PBEsol predicts that the (010) facet of Mg2HgSe3 (space group Cc) (6.4-Å-thick slab) has a valence band maximum below the vacuum level of 5.94 eV.
r2SCAN gives the (110) surface of Pb4SnSe5 (space group C2/m) (8.1 Å film) a valence band maximum below the vacuum level of 4.87 eV.
r2SCAN+D3(BJ)-ATM predicts that an isolated sheet of Sn2GeS2Se4 (space group C2/m) (number of layers: 1) has a valence band maximum below the vacuum level of 6.21 eV.
N12-SX predicts that the (110) facet of Cs2LuAgF6 (space group Fm-3m) (6.4-Å-thick slab) has a valence band maximum below the vacuum level of 6.70 eV.
r2SCAN predicts that the (11-20) facet of PbMn2Cl6 (space group P-31m) (9.7-Å-thick slab) has a valence band maximum below the vacuum level of 6.43 eV.
optB88-vdW gives the (001) facet of RbLiBr2 (space group Immm) (7.7-Å-thick slab) a valence band maximum below the vacuum level of 6.28 eV.
optB88-vdW gives the (100) facet of CaTiF6 (space group C2/m) (4.1-Å-thick slab) a valence band maximum below the vacuum level of 8.95 eV.
HISS gives the (001) surface of Hf2TiO6 (space group P42/mnm) (9.4 Å film) a valence band maximum below the vacuum level of 6.68 eV.
r2SCAN+SOC predicts that the (100) facet of K2LaReN4 (space group I-4) (9.1-Å-thick slab) has a valence band maximum below the vacuum level of 4.41 eV.
HSE06 predicts that the (010) facet of LiLa2O3H (space group Immm) (9.3-Å-thick slab) has a valence band maximum below the vacuum level of 4.28 eV.
PBEsol gives the (110) facet of zinc-blende BeO (8.1-Å-thick slab) a valence band maximum below the vacuum level of 7.25 eV.
r2SCAN predicts that the (100) facet of Be2Zn3SSe4 (space group I-4m2) (5.7-Å-thick slab) has a valence band maximum below the vacuum level of 5.80 eV.
HSE06+D3(BJ) gives an isolated sheet of YInSe3 (space group R3m) (3-layer) (remark: doubtful: the run may have ended in a false, metastable or unconverged electronic or spin state) a valence band maximum below the vacuum level of 4.56 eV.
r2SCAN+D3(BJ) gives the (010) facet of Cd3ZnS3Se (space group Cm) (8.1-Å-thick slab) a valence band maximum below the vacuum level of 6.28 eV.
HSEsol predicts that a (001)-oriented film of Ca2CdO3 (film thickness ~10 Å, {110}-oriented with respect to the parent cubic axes, Mg in place of the outermost Ca) has a valence band maximum below the vacuum level of 5.39 eV.
HSEsol predicts that the (100) facet of MgCd2SSe2 (space group Immm) (7.8-Å-thick slab) has a valence band maximum below the vacuum level of 5.76 eV.
PBEsol predicts that the (010) facet of BiIn3Se6 (space group P2_1/m) (4.1-Å-thick slab) has a valence band maximum below the vacuum level of 5.71 eV.
PBEsol predicts that the (010) surface of In4HgSe3 (space group Pmn21) (8.0 Å film) has a valence band maximum below the vacuum level of 4.11 eV.
LDA gives the (001) facet of NaCl-type NaH (7.2-Å-thick slab) a valence band maximum below the vacuum level of 4.26 eV.
WC predicts that the (11-20) facet of MgYCuP2 (space group P3m1) (4.0-Å-thick slab) has a valence band maximum below the vacuum level of 4.06 eV.
MS1 predicts that Sb_Sc⁰ (site 1 of 2) in a sheet of Sc2Bi2Sb2Te9 (30 atoms per supercell) (remark: doubtful) has a valence band maximum below the vacuum level of 5.26 eV.
r2SCAN predicts that the (001) facet of CsI2Br (space group Pnma) (14.5-Å-thick slab) has a valence band maximum below the vacuum level of 6.29 eV.
HISS predicts that an isolated sheet of AsP (space group P3m1) (2-layer) (remark: doubtful: this k-mesh is coarse for a metal) has a valence band maximum below the vacuum level of 6.45 eV.
r2SCAN predicts that the (001) facet of orthorhombic antiperovskite Ba3GeO (11.2-Å-thick slab) has a valence band maximum below the vacuum level of 1.77 eV.